DFT results

HSE06 gives substitutional bromine on the selenium site (site 3 of 4) in ordered WS0.5SeTe0.5 (#156) (x_Br = 25%) a computed gap between filled and empty levels of 0.000 eV.
LDA predicts that a neutral missing molybdenum atom (next to 3 Se and 3 Te) in ordered MoS0.5SeTe0.5 (#156) (+1.6% biaxial strain in the (0001) plane, 24-atom supercell) (remark: doubtful: the moment doesn't fit the electron count, so bands are partly filled on this k-mesh) has a computed gap between filled and empty levels of 0.000 eV.
PBEsol gives a neutral missing aluminum atom (site 1 of 2) in InGaAlSb3 (#1) (supercell size: 24 atoms) a computed gap between filled and empty levels of 0.000 eV.
PBEsol predicts that substitutional copper on the nickel site in double perovskite strontium nickel molybdate (#87) (1 out of 4) (remark: doubtful: the moment doesn't fit the electron count, so bands are partly filled on this k-mesh) has a computed gap between filled and empty levels of 0.000 eV.